{"compound": "Rb(HF)F·H2O", "space_group": "Pc", "method": "r2SCAN+rVV10", "net spin moment [μ_B/atom]": 0.00}
{"compound": "NbNBr", "space_group": "R-3m", "method": "r2SCAN", "net spin moment [μ_B/atom]": 0.00}
{"compound": "Cr3GaH", "space_group": "Pm-3m", "method": "PBEsol", "net spin moment [μ_B/atom]": 0.13}
{"compound": "BaLaLiO6W", "space_group": "I-4", "method": "r2SCAN", "net spin moment [μ_B/atom]": 0.00}
{"compound": "MgNaSb", "space_group": "F-43m", "method": "r2SCAN+rVV10", "net spin moment [μ_B/atom]": 0.00}
{"compound": "Mo3O7", "space_group": "I-4m2", "method": "PBEsol", "net spin moment [μ_B/atom]": 0.00}
{"compound": "CeEu2AuO6", "space_group": "P-1", "method": "r2SCAN", "net spin moment [μ_B/atom]": 1.30}
{"compound": "barium cobaltite (BaCoO3)", "space_group": "P212121", "method": "r2SCAN", "net spin moment [μ_B/atom]": 0.00}
{"compound": "Cu2SiTe3", "space_group": "Cc", "method": "r2SCAN", "net spin moment [μ_B/atom]": 0.00}
{"compound": "AlO2Tl", "space_group": "Fd-3m", "method": "PBE", "net spin moment [μ_B/atom]": 0.00}
{"compound": "AsCa2Cl", "space_group": "R-3m", "method": "r2SCAN", "net spin moment [μ_B/atom]": 0.00}
{"compound": "Cl2Pb2Te", "space_group": "P-3m1", "method": "r2SCAN+rVV10", "net spin moment [μ_B/atom]": 0.00}
{"compound": "CuNiO(SO4)", "space_group": "C2/c", "method": "r2SCAN+U", "net spin moment [μ_B/atom]": 0.00}
{"compound": "BaMg2MoO6", "space_group": "P-1", "method": "r2SCAN", "net spin moment [μ_B/atom]": 0.00}
{"compound": "B2MoV2", "space_group": "P4/mbm", "method": "r2SCAN", "net spin moment [μ_B/atom]": 0.00}
{"compound": "CuF6NaNi", "space_group": "Pc", "method": "r2SCAN+U", "net spin moment [μ_B/atom]": 0.00}